Simulation summary

Task: estimate the PBE0-D3(BJ)//ωB97X-D3(BJ) result for the gas-phase protolysis ScCp3 + N2H4 → Sc(NH2NH)Cp2 + CpH (remark: the same calculation in ωB97M-V missed its lab check on activation energies).
Answer: singlet TS enthalpy at 298 K with respect to the isolated reactants (step 1 of 2) -9.4 kJ/mol

Task: estimate the r2SCAN meta-GGA result for an In atom (bonded to 6 O at 2.13 to 2.29 Å) in amorphous In-Zn-O with In:Zn = 5:1 (defect-free, quenched sample 5) (remark: such values missed their lab check, which had only other elements; a learned potential made the glass).
Answer: indium-115 quadrupolar coupling C_Q 127 MHz and η_Q 0.41